DFT results

formula; system; method; remark; ¹¹B isotropic HFCC [MHz]; dipolar hyperfine coupling T of ¹¹B (A∥ = a_iso + 2T) [MHz]
hexagonal BN; N antisite on the B site next to an Al-for-B substitution, at the measured lattice, charge +1, spin 1/2, about C1 symmetry, nucleus: B with 3 N at 1.43 to 1.48 Å, 2.47 Å from the atom with the most spin; r2SCAN on HSE06 geometries; in a test radical the isotropic part was over 25% off the all-electron value; -3.81; 0.76